crystal; symmetry; functional; average volume per atom [A^3/atom]
ZrHf2C2N; P2/m, monoclinic; DFT (PBEsol); 12
SnZn2GeO6; R3, rhombohedral; rigid-ion Morse (force field); 10